First-principles data

At the HSE06 level, the N_O defect (6-fold site) in orthorhombic CoLa2O4 (Cmce, #64) (substitution level 1/16) shows a substitutional energy of 4.30 eV.
According to PET-OMAD-S (machine-learned potential), the Sn_Pt defect in NiPtCa2N (P4/mmm, #123) (substitution level 1/6) has a substitutional energy of 0.70 eV.